Calculated properties

* alpha-HfBaP2O8: DFT (PBEsol) formation enthalpy -2.93 eV per atom
* Ta2GeSi3 (P4/nmm): WC (remark: doubtful: it includes the strain energy of another functional's geometry) formation enthalpy -0.40 eV per atom
* B3AlP3Sb (Cm): SevenNet-l3i5 (machine-learned potential) formation enthalpy -0.19 eV per atom
* Hf3TiSn8 (P422): r2SCAN meta-GGA formation enthalpy -0.14 eV per atom